Computed values

MoPdBaO6 in P312, trigonal was studied in DFT-r2SCAN, where its calculated least direct gap equals 1.70 eV.
Within r2SCAN+SOC, C8H6Br2O2 in P21/c, monoclinic is found to have a valence spin splitting of 0.00 meV, a valence spin splitting coefficient α of 0.00 eV Å, a conduction spin splitting of 0.00 meV and a conduction spin splitting coefficient α of 0.00 eV Å.